DFT results

Formula	Space group	System	Method	Remark	Result
Rh1 Ta2 V3	R-3m, rhombohedral	-	DFT-PBEsol	-	formation energy -0.27 eV/atom
Ga1 Si1 Ta4 V6	P-3m1, trigonal	-	PET-OMat-S (machine-learned potential)	-	lowest optical phonon at the zone centre (negative if imaginary) 86.84 cm⁻¹
Ag1 F1	-	atomically thin sheet	MACE-MPA-0 (machine-learned potential)	-	mean in-plane Young's modulus of the sheet 7.500 N/m
SrAu2GeS2Se2	P21212	-	DFT-HSE06	-	volume 26.8 Å³/atom
Al1 Ga2 In3 N3 Sb3	P31m, trigonal	-	PET-MAD-S 1.6 (machine-learned potential)	-	volume 21.6 Å³/atom
Fe4IrIn5	P4/mmm	-	SevenNet-l3i5 (machine-learned potential)	doubtful: it relaxed to a cell whose proportions differ from the given one's by over 8%	bulk modulus 131 GPa
Cd1 Pb6 S1 Te6	R3m, rhombohedral	-	PET-MAD-S 1.6 (machine-learned potential)	-	elastic constant C44 27.54 GPa; Poisson's ratio (Hill average) 0.308; longitudinal speed of sound in a polycrystal 2.928 km/s; transverse speed of sound in a polycrystal 1.543 km/s; elastic Debye temperature 160.5 K
Hg2 Mg1 Se4 Zn1	R3m, rhombohedral	-	DFT-r2SCAN	-	calculated smallest direct gap 0.434 eV
Ru3 Ta1 Ti2	Cmmm, orthorhombic	-	PET-MAD-S 1.6 (machine-learned potential)	without LO-TO splitting	highest zone-center phonon frequency 253 cm-1
Au2 In1	Pnma, orthorhombic	-	PET-OMat-S (machine-learned potential)	-	formation energy -0.17 eV/atom
Ag1 Al1 Li1 S4 Sc1	I-4, tetragonal	-	mBJ	-	hole mass (harmonic mean over directions) 2.399 m_e
LaCu2Ga	P63/mmc	-	DFT-r2SCAN	-	density 7.150 g/cm³; mean distance to the nearest neighbour 2.613 Å; lattice constant a 4.228 Å; lattice constant c 10.07 Å; mean distance from the Cu site to its 11 nearest neighbours 2.904 Å